Simulation summary

thortveitite-type Ca₂As₂O₇ / r2SCAN+rVV10 / net magnetic moment 0.00 μB/atom
Ru3AuAl4 in P4/mmm / DFT (r2SCAN) / net magnetic moment 0.00 μB/atom